First-principles data

With r2SCAN, we obtain for BaCu$_2$O$_2$ in I4$_1$/amd a m$_h$* (Fröhlich model) of 1.6 m_0 and a m$_e$* (Fröhlich model) of 0.39 m_0.

Calculations on Co$_8$Al in I4/mmm with PBEsol yield a ρ(300 K) of 4.3 uOhm cm.

Calculations on holes in Cu2InBS4 in I-4 with r²SCAN + spin-orbit coupling yield an absolute Seebeck coefficient S(T = 900 K) at doping level N = 1e+18 cm⁻³ of 826 μV K⁻¹, an absolute Seebeck coefficient S(T = 900 K) at doping level N = 1e+19 cm⁻³ of 629 μV K⁻¹, an absolute Seebeck coefficient S(T = 900 K) at doping level N = 1e+20 cm⁻³ of 430 μV K⁻¹ and an absolute Seebeck coefficient S(T = 900 K) at doping level N = 1e+21 cm⁻³ of 232 μV K⁻¹.

Calculations on TiVO$_3$ in R-3 (at 300 K) with r²SCAN+U yield a lattice thermal conductivity of 16 W/m-K, a lattice contribution to thermal conductivity in the isotopically pure limit of 16 W/m-K, a polycrystalline lattice thermal conductivity (100 nm grain size) of 9.1 W/m-K, a thermal diffusivity of the lattice of 5.3 mm²/s, a C$_V$/V of 2.98 MJ/(m³ K) and an anharmonic phonon linewidth as a percentage of phonon frequency (weighted by heat capacity) of 1.3.